DFT results

[r2SCAN+U] Sr3Fe2RuO9 [P-3m1] (remark: has imaginary modes): phonon ω_min (imaginary modes negative) = -99 cm-1
[r2SCAN with spin–orbit coupling] Li2SnS3 [C2/c], electron transport: maximum PF/τ at 300 K with a Seebeck coefficient of at least 100 μV/K in magnitude = 8.7 ×10¹⁰ W/(m K² s)
[DFT-r2SCAN] SrMnS2 [P21/c] (remark: has imaginary modes; without LO-TO splitting): highest phonon wavenumber at q = 0 (without LO–TO splitting) = 385 cm-1
[HSE06 with spin–orbit coupling] CaMg2Sb2 [P-3m1]: Seebeck coefficient Sa of the undoped material at 600 K = -529 uV/K, Seebeck coefficient Sa of the undoped material at 900 K = -384 uV/K, intrinsic Seebeck coefficient along the c axis at 600 K = 717 uV/K, intrinsic Seebeck coefficient along the c axis at 900 K = 461 uV/K